Within PBEsol+SOC, the (001) surface of MnP-type FeAs (space group Pnma) (5.9 Å film) (remark: not the ground state) is found to have a surface energy of 1.76 J/m^2.

Within r²SCAN+D3(BJ), the AlGaInP<sub>3</sub> (110) surface (space group Cmc2<sub>1</sub>) (film thickness 3.9 Å) is found to have a surface energy of 0.78 J/m^2.

the Ca<sub>2</sub>Pd<sub>6</sub>Sb<sub>3</sub> (10-10) surface (space group P-62m) (film thickness 19.7 Å) was studied in GGA-PBEsol, where its surface energy equals 0.76 J/m^2.

the Mo<sub>3</sub>Nb<sub>2</sub>Ti (010) surface (space group Amm2) (film thickness 9.1 Å) was studied in r²SCAN+D3(BJ), where its surface energy equals 2.99 J/m^2.

Within SevenNet-0 (machine-learned potential), the Pt<sub>2</sub>Rh<sub>5</sub> (001) surface (space group I4/mmm) (film thickness 13.4 Å) is found to have a surface energy of 1.37 J/m^2.

The (101) surface of CrIr (space group P4/mmm) (4.3 Å film) was studied in WC (remark: doubtful: it includes the strain energy of another functional's geometry), where its surface energy equals 2.55 J/m^2.

Within r²SCAN+SOC, the Al<sub>2</sub>BaSn<sub>2</sub> (100) surface (space group P4/nmm) (film thickness 10.1 Å) is found to have a surface energy of 0.46 J/m^2.

Within r²SCAN, the CrF<sub>6</sub>InSc (100) surface (space group C2) (film thickness 11.6 Å) is found to have a surface energy of 0.35 J/m^2.

Within r²SCAN, the AlScZr (110) surface (space group I4mm) (film thickness 11.1 Å) is found to have a surface energy of 1.56 J/m^2.

the Co<sub>2</sub>PtTe<sub>6</sub> (10-10) surface (space group P-31m) (film thickness 11.6 Å) was studied in PET-OMat-S (machine-learned potential), where its surface energy equals 0.67 J/m^2.

the Cu<sub>2</sub>Pd<sub>3</sub>W (110) surface (space group P4/mmm) (film thickness 7.8 Å) was studied in GGA-PBEsol, where its surface energy equals 2.21 J/m^2.

the Al<sub>2</sub>CaPd<sub>4</sub>Y (11-20) surface (space group P-6m2) (film thickness 10.8 Å) was studied in HSE12s (remark: doubtful: it includes the strain energy of another functional's geometry), where its surface energy equals 1.22 J/m^2.